Computed values

Al1 Ir1 Mg1 Zr1 [F-43m] by CAM-B3LYP -> calculated E_g (direct) 4.446 eV
Mg1 Pd2 Sr1 [R-3m] by BLYP -> density of states within about 0.2 eV of the Fermi energy 0.443 states/eV per atom, average band velocity magnitude at E_F 5.470 10⁵ m/s
Ag2 Mg1 Si1 Te4 [I-42m] by GGA-PBEsol (remark: without LO-TO splitting) -> maximum zone-center phonon frequency (no LO-TO splitting) 347 cm^-1
Al1 Cu1 Ni1 Zn1 [F-43m] by GGA-PBEsol -> density of states within about 0.2 eV of the Fermi energy 0.329 states/eV per atom, average band velocity magnitude at E_F 9.248 10⁵ m/s, G_Hill 52.04 GPa, Young's modulus (Voigt–Reuss–Hill average) 140.3 GPa, C11 173.3 GPa, C12 144.2 GPa